Calculated properties

Compound & Symmetry & Case & Functional & Remark & Result \\
\hline
Si2N2O (amorphous, surface groups per nm²: 1.7 NH2, 3.4 OH, 3.4 NH) & - & etch step (*NH)2(*O)Si(OH) + HF(g) → (*NH)2(*O)SiF + H2O(g) (HF replacing OH, with a neighbouring group of the surface as the proton's relay), at the Si that starts bonded to O at 1.62, O at 1.66, N at 1.70 and N at 1.73 Å, whose 1.62 Å bond breaks, 1.18 nm² cell & RPBE//r2SCAN+rVV10 & not checked against measurements; its edge-sharing tetrahedra may be unusually reactive; one patch of a glass that a learned potential made; one site of one small amorphous model; the surface is metastable, as it has a lower form & ΔE (separated reactants → separated products) -0.38 eV \\
antiparallel bilayer of HfS2 on GaS midway between AbbA BaC and AbbA CbA stacking & - & sites lettered from the bottom, anions in capitals, strained to a common lattice & HSE06-D3(BJ) on r2SCAN+rVV10 geometries & not checked against measurements & electrostatic potential difference (vacuum above minus vacuum below) -12.8 mV \\
amorphous SiO2 with 4.1 OH per nm² & - & reaction O-H* + Ru(PhEt)(Et-chd) → O-Ru(PhEt)(Et-chd·H)* (Ru(PhEt)(Et-chd) = (1-ethyl-1,4-cyclohexadiene)(ethylbenzene)ruthenium) at a full inhibitor layer of (dimethylamino)trimethylsilane (bound by SiMe3(NMe2) + H* → SiC3H9* + C2H7N; 2.8 per nm²), less one molecule per cell,, 1.45 nm² cell & rev-vdW-DF2//r2SCAN+rVV10 & not checked against measurements; one patch of a glass that a learned potential made; the slab has a lower form & reaction energy from the separated reactants to the adsorbed products 0.03 eV \\
the reaction SiI* → I* + Si* on Mo(321) & - & - & RPBE//rev-vdW-DF2 & the saddle is mainly another motion than the bond's breaking & activation energy from the adsorbed reactant 0.24 eV \\
L12 VRh3 & - & r2SCAN structure & PBEsol & - & average carrier speed at the Fermi level 5.71 ×10⁵ m/s \\
adatom of Au on free-standing pentagonal monolayer PdSe2 & - & - & dielectric-dependent range-separated hybrid r2SCAN & - & ground-state charge for electron chemical potential at midgap 0.00 e; most positive stable charge state 1 e; stable charge state, min. -1 e \\
CH3CH* fragmentation step giving CH3* + CH* on an Co(0001) slab & - & - & harmonic transition-state theory on optB88-vdW//rev-vdW-DF2 & the same calculation in rev-vdW-DF2 missed its lab check on barriers & 200 °C forward rate constant, log10(k/s⁻¹) 2.8; 300 °C forward rate constant, log10(k/s⁻¹) 4.5; 400 °C forward rate constant, log10(k/s⁻¹) 5.8; log10 kb (s⁻¹ per site, unit coverages) at 300 °C 3.2 \\
gallium antimonide & F-43m & three-layer twin on (111), both faces together & HSE06 on r2SCAN geometries & not checked against measurements & fault energy per unit area 40.9 mJ/m² \\
bond-breaking step that turns adsorbed SiF2I2 into adsorbed SiF2I plus iodine adatom on Co/Si-terminated CoSi(100) & - & - & r2SCAN+rVV10//rev-vdW-DF2 & the same calculation in rev-vdW-DF2 missed its lab check; the slab's lower magnetic state isn't used & activation energy from the adsorbed reactant 0.15 eV; apparent activation energy relative to the gas-phase reactant -1.25 eV \\
Au adatom on a freestanding SnO monolayer & - & - & dielectric-dependent range-separated hybrid r2SCAN & - & most positive stable charge state 1 e; stable charge state, min. -1 e \\
organosilicate glass (SiCOH) with two methyl groups to three Si (modelled as Si27C18O45H54) & - & reaction Si-O + H2 → Si-H + H-O of one molecule with one Si-O bond, at one 1.61 Å bond picked as typical, with the attacked Si bonded to 4 O, and the leaving O to 2 Si at an angle of 145° to the bond & transition-state theory on r2SCAN+rVV10 & not checked against measurements; the glass is a bond-switching model; no tunnelling or back reaction & log10 of the attempt frequency in s⁻¹ at 900 °C, including the zero-point energy factor 8.9 \\
melt-quenched amorphous InGaZnO4 (quench rate 3 K/ps) & - & Ga atom (bonded to 5 O; 3.67 Å from the defect) at interstitial H (charge +1; as a hydroxyl; nearest metals Ga at 2.3 Å, Ga at 2.7 Å, In at 2.8 Å, Zn at 2.9 Å and In at 3.0 Å) & r²SCAN & such values missed their lab check; a learned potential made the glass; includes a lasting rearrangement of the glass & quadrupole interaction constant C_Q of the ⁷¹Ga nucleus 14.1 MHz; electric field gradient asymmetry parameter 0.58 \\
freestanding (100)-oriented antipolar Pbca HfO2 thin film with a thickness of 4 cation layers & - & indexed on a 10.0 × 5.2 × 5.0 Å cell, bare & one-shot HSE06 on r2SCAN+rVV10 orbitals and geometries & not checked against measurements; it may have no barrier to the lower form; only metastable; the k-mesh can miss a band edge & mean IE of the two faces 8.20 eV; Eea averaged over the two sides 2.71 eV; computed energy band gap (counting any surface states) 5.49 eV \\
amorphous In-Ga-Zn-O (In:Ga:Zn = 3:1:1) & - & O atom (bonded to 3 In; 2.62 Å from the defect) at interstitial H (charge -1; as H on metal; nearest metals In at 1.9 Å, In at 2.1 Å, In at 2.9 Å, In at 3.2 Å and In at 3.7 Å) & r²SCAN & such values missed their lab check; a learned potential made the glass; usually not the lowest form at this charge; includes a lasting rearrangement of the glass; the sign means little, as η is near 1 & ¹⁷O quadrupolar coupling constant C_Q -4.22 MHz; electric field gradient asymmetry parameter 0.97 \\
single Mo adatom on 1 ML pseudomorphic Mo/W(110) & - & - & r2SCAN+rVV10 & the added element's arrangement is assumed & minimum adatom–Mo distance in the ground-state adsorption geometry 2.39 angstrom; Δz from the clean surface's topmost atom, at the most stable binding site 1.81 angstrom; net atomic charge from Bader analysis at the most stable site -0.13 e; adatom local spin magnetic moment, magnitude, by Hirshfeld analysis at the energetically most favorable site 0.00 μB \\
isolated slab with 6 metal-atom layers built from bulk ferroelectric Pca21 ZrO2 in the (100) orientation & - & polar axis c, with 1 HF taken up on each face per 26 Å² cell & r2SCAN+rVV10 & not checked against measurements; sensitive to the arrangement of H; the k-mesh can miss a band edge & mean IE of the two faces 7.98 eV; Eea averaged over the two sides 3.51 eV; computed energy band gap (counting any surface states) 4.47 eV \\